First-principles data

Al₅NP₃As (Imm2); r2SCAN; E_f: -0.72 eV/atom
K2BaSrSb2 (P-4m2); LDA; E_f: -0.78 eV/atom
FePb (P6/mmm); PBEsol; E_f: 0.34 eV/atom
Zr2RuHg (P4/mmm); HSE06; E_f: -0.50 eV/atom